Relaxed structures from a DFT study of these cases:
- F on N's site with added H near the interface of SiO2 on the polar faces of GaN
- F on N's site near the interface of SiO2 on the polar faces of GaN

They can include metastable forms and reference structures, such as a clean host or a free molecule. Learned potentials proposed many of the starting structures, and made any amorphous part.

A periodic cell (FGa79H7N74O73Si33, charge +1), relaxed in r2SCAN:
267
Lattice="11.4786 0 0 -0.4415 11.4701 0 0.483 -0.349 25.1699" pbc="T T T"
N 2.311 8.848 0.427
N 8.468 7.2 0.5
N 4.603 11.112 0.594
N 9.394 4.178 0.691
N 6.258 4.883 0.739
N 3.23 5.734 0.704
N 0.132 6.482 0.691
N 5.416 8.013 0.67
N 1.902 0.46 0.84
N 1.03 3.462 0.826
N 10.721 9.564 0.81
N 7.731 10.36 0.834
N 10.332 1.179 0.885
N 7.201 1.921 0.874
N 4.12 2.721 0.955
Ga 8.025 5.43 1.242
Ga 1.889 7.063 1.247
Ga 10.269 7.735 1.22
Ga 4.079 9.348 1.202
Ga 3.729 0.882 1.337
Ga 11.147 4.738 1.318
Ga 5.003 6.207 1.35
Ga 7.201 8.555 1.295
Ga 1.039 10.09 1.303
Ga 6.764 0.112 1.371
Ga 8.985 2.413 1.393
Ga 2.777 3.996 1.423
Ga 0.576 1.701 1.482
Ga 5.888 3.182 1.502
Ga 9.466 10.884 1.479
N 1.905 7.046 3.24
N 10.271 7.776 3.217
N 4.097 9.317 3.213
N 6.757 0.122 3.338
N 3.688 0.892 3.328
N 11.184 4.72 3.28
N 8.075 5.49 3.257
N 4.988 6.26 3.299
N 7.187 8.544 3.256
N 1.03 10.069 3.273
N 0.594 1.673 3.407
N 8.958 2.406 3.35
N 5.878 3.186 3.423
N 2.786 3.975 3.361
N 9.427 10.833 3.409
Ga 9.423 4.199 3.864
Ga 6.302 4.992 3.93
Ga 3.219 5.771 3.936
Ga 0.128 6.519 3.881
Ga 8.522 7.29 3.867
Ga 5.417 8.052 3.908
Ga 2.355 8.814 3.919
Ga 10.755 9.534 3.936
Ga 1.923 0.373 3.953
Ga 10.302 1.156 4.002
Ga 7.198 1.898 3.994
Ga 4.097 2.676 3.997
Ga 1.022 3.466 3.976
Ga 7.64 10.318 3.956
Ga 4.55 11.078 3.95
N 9.44 4.184 5.811
N 8.515 7.301 5.849
N 1.909 0.374 5.915
N 7.181 1.922 5.943
N 1.026 3.447 5.914
N 6.316 5.009 5.916
N 3.235 5.76 5.891
N 0.122 6.514 5.87
N 5.428 8.046 5.893
N 2.354 8.823 5.888
N 10.753 9.54 5.901
N 7.637 10.321 5.922
N 4.553 11.088 5.922
N 10.302 1.143 5.958
N 4.106 2.697 5.96
Ga 8.123 5.483 6.213
Ga 8.957 2.428 6.5
Ga 11.183 4.715 6.501
Ga 1.905 7.036 6.496
Ga 10.268 7.781 6.539
Ga 9.42 10.804 6.535
Ga 6.758 0.132 6.564
Ga 3.663 0.893 6.552
Ga 0.609 1.662 6.554
Ga 5.88 3.23 6.571
Ga 2.77 3.989 6.552
Ga 4.982 6.277 6.574
Ga 7.183 8.546 6.555
Ga 4.112 9.312 6.567
Ga 1.021 10.075 6.568
F 8.625 5.388 8.075
N 8.931 2.425 8.44
N 1.886 7.054 8.428
N 6.758 0.166 8.529
N 3.651 0.909 8.509
N 0.613 1.655 8.518
N 5.881 3.299 8.537
N 2.746 4.004 8.499
N 11.222 4.686 8.459
N 4.911 6.293 8.539
N 10.202 7.773 8.513
N 7.167 8.575 8.532
N 4.116 9.322 8.547
N 9.428 10.788 8.493
N 1.004 10.085 8.552
Ga 10.285 1.131 9.012
Ga 0.132 6.516 9.012
Ga 4.067 2.725 9.084
Ga 9.575 4.051 9.15
Ga 2.325 8.796 9.145
Ga 4.542 11.133 9.134
Ga 1.912 0.388 9.231
Ga 7.165 1.972 9.156
Ga 1.034 3.428 9.196
Ga 3.151 5.785 9.186
Ga 5.43 8.031 9.221
Ga 10.743 9.531 9.221
Ga 7.657 10.368 9.172
Ga 8.466 7.413 9.329
Ga 6.054 5.021 9.429
H 7.331 6.053 9.462
N 10.215 1.193 10.889
N 0.204 6.528 10.876
N 3.978 2.755 10.966
N 9.324 4.234 11.024
N 7.109 1.967 11.101
N 3.2 5.77 11.115
N 2.362 8.801 11.093
N 7.727 10.369 11.123
N 4.526 11.151 11.119
N 0.883 3.427 11.219
N 5.47 8.046 11.249
N 1.916 0.408 11.283
N 8.517 7.3 11.274
N 10.783 9.493 11.262
N 6.138 4.931 11.402
Ga 4.113 9.343 11.498
Ga 11.099 4.851 11.62
Ga 6.787 0.163 11.713
Ga 0.417 1.567 11.725
Ga 8.903 2.422 11.677
Ga 10.362 7.604 11.735
Ga 9.526 10.914 11.692
Ga 3.729 1.04 11.755
Ga 5.69 3.092 11.82
Ga 2.706 3.998 11.812
Ga 7.972 5.462 11.791
Ga 1.875 7.009 11.799
Ga 7.24 8.641 11.939
Ga 1.09 10.041 11.926
Ga 4.859 6.283 12.04
O 10.633 6.021 13.075
O 10.964 0.354 13.184
O 4.851 2.024 13.239
H 2.727 3.948 13.336
H 1.656 6.96 13.307
O 8.964 2.035 13.44
O 6.65 -0.131 13.457
O 8.199 5.238 13.56
O 7.384 8.96 13.72
O 1.467 9.79 13.667
O 4.768 6.427 13.847
Si 9.831 0.955 14.266
Si 9.6 5.564 14.266
Si 7.068 10.389 14.43
O 8.503 11.146 14.74
Si 4.94 2.429 14.844
O 6.04 3.643 14.875
O 10.143 4.258 15.009
O 3.101 8.09 14.966
Si 2.368 9.53 14.966
O 3.557 10.651 14.952
Si 3.89 6.697 15.181
O 3.489 2.92 15.346
O 9.59 6.844 15.254
O 2.794 5.492 15.354
O 10.586 1.687 15.487
O 0.975 3.504 15.728
O 6.102 10.27 15.735
O 5.423 1.213 15.774
Si 10.89 3.207 15.979
Si 2.485 4.027 15.97
O 7.343 5.861 16.012
Si 4.726 11.092 15.997
Si 6.76 4.331 16.166
O 1.512 9.658 16.313
Si 8.496 6.958 16.433
O 4.751 6.811 16.585
O 7.893 3.319 16.707
O 8.172 8.535 16.662
O 10.478 9.891 16.857
O 5.604 4.459 17.299
O 10.335 3.344 17.507
Si 0.471 9.626 17.521
Si 9.005 9.662 17.5
O 4.199 10.809 17.495
O 2.646 4.1 17.55
O 8.087 10.982 17.686
Si 5.253 5.942 17.884
O 9.101 6.465 17.851
Si 8.796 3.21 18.062
O 0.524 8.185 18.283
O 0.87 10.816 18.562
O 6.594 6.442 18.691
O 8.54 1.826 18.834
Si 4.847 -0.163 19.025
Si 7.981 0.322 18.998
Si 2.737 4.868 18.951
O 4.062 5.81 18.961
O 9.37 9.21 19.019
O 6.39 0.287 19.141
O 8.336 4.371 19.104
Si 8.127 5.979 19.06
O 1.445 5.813 19.188
O 3.956 1.173 19.278
Si 0.985 7.315 19.577
O 2.865 3.666 20.003
O 4.005 10.063 20.007
Si 1.168 -0.131 20.097
O 2.265 8.05 20.232
O 1.627 1.403 20.33
Si 3.105 2.105 20.308
O 8.118 11.082 20.343
O 8.597 6.635 20.45
Si 9.409 10.116 20.374
O 10.667 11.117 20.524
O 11.227 7.16 20.635
Si 2.858 9.379 20.937
O 1.658 10.456 21.075
Si 9.768 7.377 21.288
O 9.456 8.956 21.486
O 3.968 2.192 21.672
O 5.37 0.034 22.311
O 3.255 8.932 22.458
Si 4.85 1.468 22.793
O 9.675 6.749 22.809
O 5.743 8.95 23.386
O 4.934 4.46 23.497
O 11.078 4.577 23.528
O 2.339 5.027 23.544
O 1.133 7.64 23.49
O 6.065 2.227 23.568
O 9.789 2.213 23.614
O 8.38 4.411 23.629
O 6.982 6.548 23.64
O 1.142 1.183 23.717
O 7.801 -0.256 23.791
O 4.283 6.902 23.785
O 8.322 8.622 23.837
Si 2.3 8.694 23.763
O 9.927 10.636 23.81
Ga 5.614 10.69 23.754
O 3.723 1.012 23.943
Ga 6.618 3.995 23.946
Ga 0.776 5.891 23.894
Si 8.538 7.035 23.924
O 1.644 10.188 23.874
Si 9.807 3.756 24.029
Ga 10.877 0.876 24.074
Si 3.787 5.372 24.072
Si 5.744 7.55 24.065
Si 2.329 0.268 24.245
Si 8.459 10.161 24.229
H 7.642 1.535 25.018
H 1.533 3.051 24.973
H 11.151 9.344 24.963
H 4.68 2.394 25.109

A periodic cell (FGa79H7N74O73Si33, charge +1), relaxed in r2SCAN:
267
Lattice="11.4786 0 0 -0.4415 11.4701 0 0.483 -0.349 25.1699" pbc="T T T"
N 2.317 8.838 0.43
N 8.472 7.19 0.501
N 4.606 11.102 0.597
N 9.399 4.169 0.687
N 6.263 4.873 0.74
N 3.239 5.725 0.71
N 0.136 6.475 0.695
N 5.423 8.002 0.679
N 1.905 0.45 0.841
N 1.036 3.453 0.823
N 10.724 9.551 0.815
N 7.734 10.346 0.84
N 10.334 1.169 0.883
N 7.201 1.912 0.878
N 4.127 2.712 0.96
Ga 8.03 5.42 1.243
Ga 1.896 7.054 1.249
Ga 10.269 7.723 1.23
Ga 4.086 9.338 1.206
Ga 3.733 0.873 1.337
Ga 11.152 4.728 1.316
Ga 7.21 8.54 1.308
Ga 1.043 10.079 1.303
Ga 6.768 0.101 1.373
Ga 8.988 2.404 1.39
Ga 2.782 3.987 1.422
Ga 5.012 6.195 1.361
Ga 0.579 1.693 1.479
Ga 5.895 3.177 1.512
Ga 9.47 10.875 1.478
N 8.081 5.478 3.247
N 1.914 7.036 3.242
N 10.267 7.762 3.229
N 4.106 9.305 3.218
N 6.763 0.108 3.341
N 3.693 0.881 3.327
N 8.961 2.396 3.344
N 11.189 4.711 3.274
N 5.003 6.246 3.313
N 7.2 8.524 3.273
N 1.034 10.058 3.274
N 0.597 1.664 3.404
N 5.884 3.182 3.433
N 2.791 3.967 3.36
N 9.431 10.823 3.408
Ga 1.926 0.365 3.948
Ga 9.423 4.193 3.86
Ga 3.229 5.76 3.939
Ga 0.135 6.509 3.876
Ga 8.523 7.255 3.899
Ga 5.426 8.04 3.918
Ga 2.361 8.805 3.918
Ga 10.757 9.525 3.933
Ga 4.555 11.067 3.95
Ga 10.305 1.147 3.997
Ga 7.204 1.887 3.99
Ga 4.101 2.668 3.993
Ga 1.025 3.458 3.97
Ga 6.329 4.985 3.957
Ga 7.647 10.304 3.959
N 9.459 4.161 5.785
N 1.909 0.366 5.909
N 7.183 1.909 5.938
N 1.033 3.439 5.908
N 6.344 4.997 5.941
N 3.246 5.753 5.895
N 0.132 6.509 5.865
N 8.517 7.258 5.892
N 5.437 8.035 5.907
N 2.361 8.817 5.889
N 10.756 9.534 5.899
N 7.642 10.307 5.926
N 4.556 11.077 5.923
N 10.306 1.13 5.952
N 4.103 2.686 5.956
Ga 8.159 5.433 6.377
Ga 3.663 0.882 6.544
Ga 0.61 1.656 6.545
Ga 8.962 2.417 6.489
Ga 2.771 3.983 6.548
Ga 11.188 4.707 6.483
Ga 1.912 7.03 6.49
Ga 10.276 7.774 6.527
Ga 9.424 10.798 6.535
Ga 6.761 0.122 6.559
Ga 5.877 3.214 6.558
Ga 4.998 6.261 6.58
Ga 7.194 8.533 6.57
Ga 4.119 9.302 6.571
Ga 1.025 10.069 6.561
H 8.645 5.095 7.926
N 8.921 2.416 8.43
N 11.198 4.702 8.441
N 1.881 7.062 8.423
N 6.745 0.173 8.525
N 3.638 0.892 8.503
N 0.608 1.659 8.51
N 5.842 3.259 8.524
N 2.727 4.005 8.499
N 10.222 7.789 8.502
N 7.164 8.611 8.549
N 1.01 10.089 8.547
N 9.428 10.795 8.497
N 4.906 6.29 8.553
N 4.12 9.316 8.553
Ga 10.28 1.149 9.006
Ga 0.131 6.52 9.007
Ga 7.157 1.971 9.148
Ga 4.029 2.698 9.076
Ga 9.482 4.125 9.059
Ga 2.327 8.8 9.145
Ga 4.537 11.13 9.134
Ga 1.902 0.391 9.227
Ga 1 3.437 9.185
Ga 3.127 5.793 9.182
Ga 5.437 8.032 9.235
Ga 10.76 9.556 9.221
Ga 7.648 10.404 9.175
F 7.516 5.942 9.274
Ga 5.9 4.934 9.445
Ga 8.529 7.582 9.373
N 10.212 1.203 10.881
N 0.199 6.54 10.87
N 3.971 2.762 10.961
N 9.311 4.253 10.972
N 7.103 1.98 11.095
N 3.193 5.776 11.112
N 2.359 8.809 11.094
N 7.723 10.389 11.129
N 4.522 11.16 11.12
N 0.872 3.437 11.207
N 1.91 0.418 11.28
N 8.521 7.346 11.287
N 5.47 8.055 11.261
N 10.784 9.506 11.263
N 6.127 4.94 11.375
Ga 4.11 9.352 11.502
Ga 8.904 2.447 11.645
Ga 11.077 4.857 11.586
Ga 6.784 0.18 11.717
Ga 0.411 1.58 11.719
Ga 7.974 5.481 11.743
Ga 9.524 10.93 11.691
Ga 3.722 1.048 11.754
Ga 5.686 3.096 11.824
Ga 2.692 4.004 11.805
Ga 1.868 7.016 11.798
Ga 10.37 7.615 11.755
Ga 1.09 10.053 11.926
Ga 4.853 6.293 12.041
Ga 7.235 8.665 11.96
O 10.623 6.021 13.061
O 10.962 0.372 13.18
O 4.839 2.039 13.239
H 2.713 3.955 13.329
H 1.645 6.971 13.306
O 8.971 2.066 13.414
O 6.637 -0.102 13.462
O 8.178 5.263 13.52
O 7.369 8.989 13.737
O 1.464 9.802 13.668
O 4.77 6.42 13.847
Si 9.573 5.578 14.245
Si 9.827 0.985 14.252
Si 7.058 10.424 14.437
O 8.495 11.182 14.733
Si 4.923 2.448 14.844
O 6.03 3.654 14.871
O 3.119 8.109 14.946
O 10.103 4.279 15.009
Si 2.369 9.54 14.964
O 3.549 10.67 14.956
Si 3.893 6.711 15.177
O 9.568 6.865 15.227
O 3.47 2.943 15.337
O 2.787 5.517 15.357
O 10.582 1.715 15.473
O 0.954 3.55 15.716
O 6.098 10.305 15.745
O 5.399 1.236 15.782
Si 10.872 3.236 15.97
Si 2.469 4.051 15.967
O 7.343 5.862 16.002
Si 4.714 11.114 16.004
Si 6.753 4.336 16.164
O 1.514 9.648 16.314
Si 8.49 6.967 16.422
O 4.752 6.825 16.581
O 7.879 3.317 16.708
O 8.168 8.543 16.664
O 10.481 9.889 16.858
O 5.597 4.47 17.296
O 10.324 3.359 17.501
O 2.634 4.109 17.548
Si 0.473 9.623 17.523
Si 9.007 9.666 17.502
O 4.19 10.818 17.499
O 8.096 10.99 17.688
O 9.099 6.468 17.837
Si 5.25 5.954 17.881
Si 8.787 3.216 18.061
O 0.523 8.182 18.285
O 0.874 10.813 18.564
O 6.594 6.454 18.683
O 8.538 1.834 18.837
Si 4.85 -0.161 19.03
Si 7.985 0.327 18.999
Si 2.736 4.872 18.952
O 4.058 5.819 18.956
O 9.372 9.214 19.021
O 6.395 0.285 19.139
O 8.327 4.38 19.098
Si 8.127 5.989 19.051
O 1.444 5.813 19.198
O 3.963 1.176 19.286
Si 0.985 7.317 19.581
O 2.874 3.668 20
O 4.01 10.063 20.01
Si 1.173 -0.13 20.099
O 2.265 8.055 20.232
O 1.63 1.406 20.327
Si 3.108 2.107 20.313
O 8.124 11.088 20.344
O 8.598 6.644 20.44
Si 9.411 10.119 20.377
O 10.673 11.116 20.527
O 11.227 7.165 20.638
Si 2.862 9.381 20.94
O 1.665 10.461 21.078
Si 9.766 7.379 21.288
O 9.455 8.959 21.488
O 3.966 2.19 21.679
O 5.373 0.03 22.314
O 3.261 8.928 22.458
Si 4.851 1.463 22.798
O 9.671 6.744 22.805
O 5.744 8.942 23.396
O 4.94 4.456 23.496
O 11.08 4.574 23.526
O 1.143 7.63 23.489
O 6.065 2.222 23.573
O 9.796 2.206 23.608
O 8.384 4.402 23.626
O 2.344 5.017 23.553
O 6.984 6.538 23.645
O 1.145 1.17 23.715
O 7.803 -0.265 23.797
O 4.285 6.896 23.792
O 8.322 8.612 23.838
Si 2.308 8.684 23.765
O 9.928 10.624 23.814
Ga 5.616 10.683 23.758
O 3.725 1.003 23.947
Ga 0.781 5.884 23.898
Si 8.54 7.027 23.926
O 1.649 10.176 23.877
Si 9.811 3.748 24.027
Ga 6.623 3.99 23.95
Ga 10.879 0.866 24.072
Si 3.793 5.365 24.077
Si 5.748 7.541 24.073
Si 2.332 0.257 24.247
Si 8.459 10.149 24.233
H 7.636 1.528 25.022
H 1.541 3.042 24.969
H 11.154 9.326 24.968
H 4.695 2.386 25.114

A periodic cell (FGa79H7N74O73Si33, charge +3), relaxed in r2SCAN:
267
Lattice="11.4786 0 0 -0.4415 11.4701 0 0.483 -0.349 25.1699" pbc="T T T"
N 2.306 8.847 0.429
N 8.46 7.194 0.511
N 4.597 11.109 0.589
N 9.385 4.178 0.716
N 3.223 5.736 0.708
N 0.124 6.482 0.699
N 5.41 8.011 0.672
N 1.893 0.458 0.842
N 1.019 3.466 0.836
N 6.248 4.882 0.754
N 10.714 9.559 0.816
N 7.725 10.353 0.846
N 10.322 1.181 0.905
N 7.198 1.922 0.894
N 4.109 2.722 0.958
Ga 8.013 5.429 1.234
Ga 1.884 7.066 1.234
Ga 10.26 7.731 1.21
Ga 4.073 9.347 1.185
Ga 3.723 0.878 1.311
Ga 11.138 4.741 1.318
Ga 4.993 6.209 1.342
Ga 7.194 8.549 1.285
Ga 1.035 10.087 1.287
Ga 6.756 0.106 1.351
Ga 8.981 2.416 1.403
Ga 2.768 4 1.413
Ga 0.574 1.701 1.472
Ga 5.876 3.179 1.497
Ga 9.46 10.881 1.469
N 1.901 7.045 3.243
N 10.264 7.775 3.227
N 4.094 9.314 3.213
N 6.75 0.116 3.336
N 3.683 0.887 3.321
N 11.167 4.723 3.301
N 8.06 5.494 3.284
N 4.98 6.26 3.306
N 7.183 8.54 3.265
N 1.027 10.067 3.27
N 0.594 1.676 3.412
N 8.954 2.419 3.393
N 5.863 3.181 3.432
N 2.773 3.978 3.364
N 9.421 10.832 3.414
Ga 1.922 0.369 3.932
Ga 9.408 4.222 3.87
Ga 6.284 4.986 3.912
Ga 3.212 5.772 3.927
Ga 0.13 6.524 3.868
Ga 8.517 7.294 3.86
Ga 5.409 8.052 3.896
Ga 2.352 8.815 3.905
Ga 10.756 9.536 3.915
Ga 7.632 10.316 3.938
Ga 4.542 11.074 3.932
Ga 10.309 1.148 3.972
Ga 7.179 1.887 3.972
Ga 4.076 2.669 3.974
Ga 1.013 3.471 3.967
N 1.903 0.373 5.909
N 7.178 1.911 5.944
N 1.005 3.46 5.92
N 9.404 4.221 5.891
N 6.297 4.989 5.93
N 3.236 5.759 5.899
N 0.131 6.517 5.872
N 8.517 7.301 5.887
N 5.428 8.04 5.897
N 2.354 8.825 5.888
N 10.756 9.546 5.892
N 7.632 10.318 5.923
N 4.549 11.084 5.921
N 10.314 1.134 5.966
N 4.077 2.687 5.952
Ga 8.073 5.511 6.198
Ga 8.975 2.4 6.378
Ga 3.655 0.88 6.536
Ga 0.624 1.669 6.527
Ga 5.842 3.198 6.531
Ga 2.757 3.993 6.54
Ga 11.177 4.736 6.5
Ga 1.913 7.041 6.486
Ga 10.293 7.789 6.511
Ga 7.173 8.55 6.549
Ga 9.415 10.788 6.503
Ga 6.748 0.119 6.551
Ga 4.981 6.276 6.561
Ga 4.11 9.307 6.558
Ga 1.024 10.077 6.555
H 8.034 3.316 7.999
N 8.717 2.665 8.412
N 1.92 7.056 8.428
N 6.745 0.133 8.531
N 3.638 0.89 8.504
N 0.614 1.683 8.506
N 5.828 3.226 8.516
N 2.717 4.015 8.5
N 11.166 4.728 8.465
N 10.26 7.793 8.486
N 7.181 8.55 8.536
N 4.127 9.302 8.547
N 9.415 10.785 8.476
F 8.101 5.543 8.638
N 4.993 6.272 8.55
N 1.013 10.094 8.553
Ga 10.396 1.035 9.03
Ga 0.172 6.539 9.024
Ga 4.001 2.697 9.082
Ga 4.52 11.107 9.145
Ga 1.921 0.384 9.247
Ga 7.044 1.889 9.234
Ga 1.007 3.461 9.214
Ga 3.169 5.789 9.189
Ga 5.442 8.034 9.244
Ga 2.338 8.8 9.154
Ga 10.774 9.538 9.228
Ga 7.646 10.359 9.182
Ga 9.587 4.149 9.273
Ga 8.562 7.505 9.291
Ga 5.951 4.898 9.408
N 10.183 1.223 10.854
N 0.211 6.531 10.883
N 3.978 2.763 10.966
N 7.089 1.957 11.138
N 9.353 4.228 11.115
N 3.218 5.772 11.11
N 2.359 8.806 11.101
N 7.722 10.371 11.123
N 4.512 11.155 11.127
N 0.878 3.439 11.231
N 8.498 7.284 11.187
N 1.903 0.42 11.284
N 6.184 4.948 11.311
N 5.468 8.059 11.254
N 10.77 9.499 11.26
Ga 4.104 9.351 11.54
Ga 6.771 0.145 11.75
Ga 0.405 1.58 11.744
Ga 8.881 2.424 11.705
Ga 11.13 4.874 11.692
Ga 10.356 7.603 11.741
Ga 9.508 10.918 11.7
Ga 3.725 1.05 11.785
Ga 5.682 3.098 11.844
Ga 2.712 4.007 11.824
Ga 7.991 5.476 11.795
Ga 1.888 7.016 11.812
Ga 7.238 8.634 11.937
Ga 1.087 10.047 11.944
Ga 4.873 6.299 12.028
O 10.947 0.391 13.142
O 10.598 6.094 13.075
O 4.853 2.028 13.24
H 2.736 3.952 13.344
H 1.659 6.92 13.314
O 8.906 1.995 13.444
O 6.19 11.266 13.47
O 8.166 5.326 13.561
O 7.422 8.924 13.711
O 1.474 9.803 13.674
O 4.812 6.383 13.825
Si 9.815 0.95 14.273
Si 9.578 5.599 14.282
Si 7.08 10.342 14.448
O 8.522 11.112 14.712
Si 4.947 2.432 14.863
O 6.05 3.644 14.861
O 10.141 4.241 14.91
O 3.152 8.087 14.874
Si 2.393 9.516 14.967
O 3.571 10.647 14.955
Si 3.922 6.691 15.158
O 3.493 2.922 15.346
O 2.818 5.494 15.323
O 9.618 6.841 15.299
O 10.592 1.698 15.458
O 0.973 3.532 15.667
O 6.114 10.245 15.747
O 5.444 1.202 15.76
Si 10.892 3.23 15.938
Si 2.483 4.04 15.959
O 7.37 5.856 16.018
Si 4.74 11.083 16.009
Si 6.764 4.334 16.167
O 1.544 9.59 16.316
Si 8.506 6.964 16.467
O 4.774 6.823 16.557
O 7.89 3.31 16.695
O 8.187 8.544 16.66
O 10.507 9.875 16.851
O 5.593 4.468 17.278
O 10.332 3.389 17.455
O 2.605 4.122 17.537
Si 0.495 9.599 17.526
Si 9.035 9.662 17.504
O 4.211 10.81 17.501
O 8.126 10.989 17.674
Si 5.255 5.953 17.873
O 9.107 6.482 17.883
Si 8.805 3.218 18.048
O 0.53 8.163 18.292
O 0.9 10.796 18.556
O 6.595 6.44 18.685
O 8.579 1.83 18.815
Si 2.735 4.874 18.948
O 4.049 5.832 18.928
Si 4.879 -0.169 19.036
Si 8.015 0.328 18.988
O 9.393 9.208 19.022
O 6.423 0.283 19.124
O 8.335 4.371 19.091
Si 8.124 5.979 19.077
O 1.445 5.805 19.226
O 3.991 1.163 19.301
Si 0.987 7.311 19.598
O 2.908 3.665 19.98
O 4.043 10.047 20.009
Si 1.194 -0.13 20.086
O 2.262 8.061 20.248
O 1.636 1.413 20.297
Si 3.118 2.105 20.303
O 8.15 11.095 20.337
Si 9.43 10.114 20.377
O 8.587 6.625 20.473
O 10.701 11.097 20.531
O 11.225 7.163 20.652
Si 2.879 9.387 20.936
O 1.704 10.49 21.076
Si 9.764 7.377 21.295
O 9.446 8.956 21.495
O 3.945 2.199 21.692
O 5.374 0.048 22.298
O 3.261 8.944 22.468
Si 4.841 1.472 22.795
O 9.681 6.746 22.822
O 5.747 8.947 23.386
O 4.929 4.46 23.504
O 1.128 7.637 23.496
O 6.053 2.226 23.589
O 11.078 4.558 23.557
O 2.329 5.02 23.556
O 6.975 6.539 23.645
O 1.131 1.191 23.736
O 9.757 2.205 23.65
O 8.377 4.424 23.66
Ga 5.613 10.689 23.729
O 7.798 -0.256 23.812
O 4.275 6.903 23.789
Si 2.292 8.695 23.754
O 9.926 10.629 23.836
Ga 6.612 3.995 23.939
Ga 0.767 5.89 23.883
Si 8.533 7.022 23.923
O 8.315 8.611 23.856
O 1.621 10.182 23.883
O 3.723 0.992 23.952
Si 9.798 3.751 24.045
Ga 10.865 0.874 24.073
Si 3.779 5.373 24.068
Si 5.739 7.545 24.058
Si 2.319 0.263 24.24
Si 8.453 10.152 24.233
H 7.65 1.543 25.035
H 1.518 3.06 24.981
H 11.142 9.338 24.968
H 4.677 2.401 25.111
